{"compound": "CaInN", "space_group": "P4/nmm", "method": "r2SCAN", "shear modulus [GPa]": 49, "Young's modulus [GPa]": 122}
{"compound": "LiSnTe2", "space_group": "C2/c", "system": "(13-1) surface", "method": "r2SCAN", "surface energy [J/m²]": 0.28}
{"compound": "MnFe4Al3", "space_group": "P4/mmm", "method": "r2SCAN", "shear modulus [GPa]": 65, "Young's modulus [GPa]": 166}
{"compound": "Cs₂Rh₃S₆", "space_group": "C2/m", "method": "r2SCAN", "magnetic moment [μB per atom]": 0.00}
{"compound": "Gd₂ZrO₅", "space_group": "Cmcm", "method": "HSE06", "remark": "without LO-TO splitting", "highest zone-center phonon [cm⁻¹]": 697}
{"compound": "LiHf₃₆Sn₁₈P₁₇", "space_group": "P3̄m1", "method": "r2SCAN", "bulk modulus [GPa]": 119}
{"compound": "Y7RhPd40Sn8", "space_group": "I4/mmm", "method": "r2SCAN", "magnetic moment [μB per atom]": 0.00}
{"compound": "Zr₅BN₄", "space_group": "I4/m", "method": "r2SCAN", "adsorption energy of H by r2SCAN [eV]": -0.27}
{"compound": "Sc₂Te₃", "space_group": "Fddd", "system": "Ni in an interstitial position", "method": "the study of a defect in HSE06 (with r2SCAN+rVV10's lattice and size correction)", "defect's donor level by HSE06, below the conduction-band bottom [eV]": 0.32, "defect's deepest level by HSE06, from the nearer band edge [eV]": 0.29}
{"compound": "Er₄SiSe₃", "space_group": "I4/mmm", "system": "face: (0 0 1)", "method": "a learned potential, on slabs that it relaxed and DFT didn't", "mean surface energy of the equilibrium shape, from slabs that a learned potential relaxed and DFT didn't [J/m²]": 0.90, "share of the equilibrium shape on its main form of face, from slabs that a learned potential relaxed and DFT didn't [%]": 60, "flatness of the equilibrium shape, from slabs that a learned potential relaxed and DFT didn't": 1, "elongation of the equilibrium shape, from slabs that a learned potential relaxed and DFT didn't": 1.05, "sphericity of the equilibrium shape, from slabs that a learned potential relaxed and DFT didn't": 0.82, "share of the equilibrium shape on {001}, from slabs that a learned potential relaxed and DFT didn't [%]": 30.6}
{"compound": "cubic SrSnO3", "space_group": "Pm-3m", "method": "HSE06", "complexity factor of the electrons in HSE06": 1, "electron mass in HSE06, in the lightest direction [mₑ]": 0.24, "electron mass in HSE06, in the heaviest direction [mₑ]": 0.24, "assured complexity factor of the electrons in HSE06": 1, "assured density-of-states mass of the electrons in HSE06 [mₑ]": 0.23, "least vertical distance from the electrons' band to the next, near its edge, in HSE06, up to 5 eV [eV]": 3.66}
{"compound": "Ag2CuPSe4", "space_group": "I-4", "system": "(001) surface", "method": "r2SCAN", "remark": "may be polar", "surface energy [J/m²]": 0.79}
{"compound": "BaMgO2", "space_group": "P3121", "method": "r2SCAN", "elongation of the equilibrium shape": 1.002, "flatness of the equilibrium shape": 1, "share of the equilibrium shape on its main form of face [%]": 31, "mean surface energy of the equilibrium shape [J/m²]": 1.07, "formation energy of a 5 nm particle [eV per atom]": -2.671, "sphericity of the equilibrium shape": 0.97}
{"compound": "Zn₂Sn₂Sb₃As", "space_group": "C2", "method": "a fit to the RPA's screening (on r2SCAN's bands)", "inverse range of the screening [Å⁻¹]": 1.14}
{"compound": "In₃VO₇", "space_group": "Cmcm", "method": "r2SCAN", "density [g/cm³]": 6.40, "energy above competing phases [meV/atom]": 66, "cohesive energy [eV/atom]": 4.91}
{"compound": "α-LiAlO2", "space_group": "R-3m", "expt.": "density = 3.41 g/cm³ (α)", "method": "r2SCAN", "density [g/cm³]": 3.43, "cohesive energy [eV/atom]": 5.68}
{"compound": "SeOF₂", "space_group": "Pca2₁", "method": "r2SCAN", "electronic permittivity by r2SCAN": 2.61}
{"compound": "CaCu₆Si₂", "space_group": "P4/mmm", "method": "r2SCAN", "remark": "−0.49 eV on another face", "adsorption energy of H by r2SCAN [eV]": -0.26}
{"compound": "Hg₃(AsO₄)(BO₃)", "space_group": "Pna2₁", "method": "r2SCAN", "calculated band gap [eV]": 1.18}
{"compound": "Sr7Cu16TiO24", "space_group": "C2", "method": "r2SCAN+U", "formation energy [eV per atom]": -1.56}
{"compound": "Sr₃Er₂O₅Cl₂", "space_group": "I4/mmm", "method": "r2SCAN", "remark": "4f moments left out", "magnetic moment [μB per atom]": 0.00}
{"compound": "Y5Nb2O12", "space_group": "C2/m", "method": "r2SCAN", "formation energy [eV per atom]": -3.59}
{"compound": "Zr3Al2N", "space_group": "P4132", "system": "(221) surface", "method": "r2SCAN", "adsorption energy of H by r2SCAN [eV]": -1.308}
{"compound": "InWO₄", "space_group": "P1̄", "method": "r2SCAN", "formation energy [eV per atom]": -2.06}
{"compound": "Nb₄GaC₂(101̄0) surface", "space_group": "P6₃/mmc", "method": "r2SCAN", "work function [eV]": 4.18}
{"compound": "NbCr₁₁Si₂₄", "space_group": "F222", "method": "r2SCANh", "volume [Å³ per atom]": 11.7}
{"compound": "Li₃NiGa(0001) surface", "space_group": "R3m", "system": "no spin", "method": "r2SCAN", "surface energy [J/m²]": 0.61}
{"compound": "Hf₈N₅", "space_group": "P4̄m2", "method": "r2SCAN", "calculated band gap [eV]": 0.00}
{"compound": "GeIrSe", "space_group": "P2₁", "method": "r2SCAN", "magnetic moment [μB per atom]": 0.00}
{"compound": "Mn₃Ir(101̄0) surface", "space_group": "P6₃/mmc", "method": "r2SCAN", "surface energy [J/m²]": 1.75}
{"compound": "Cd₃BeSe₄", "space_group": "P4̄3m", "system": "substitutional Na on the Cd site", "method": "r2SCAN+rVV10, against HSE06's band edges", "defect's acceptor level, above the valence-band top [eV]": 0.47, "defect's deepest level, from the nearer band edge [eV]": 0.47}
{"compound": "GdVO4", "space_group": "I41/amd", "method": "HSE06 (on a learned potential's structures, which DFT didn't relax again where its forces were small, with any size correction from that potential's own relaxations, and in HSE06's lattice)", "migration barrier for interstitial Cu along the easiest path, by HSE06 [eV]": 0.087}